DFT (r2SCAN) gives Ba₂PdZn₄Ge₃ (P4̄m2) a mean ε2 over 800–2500 nm (interband only, no Drude term) of 21.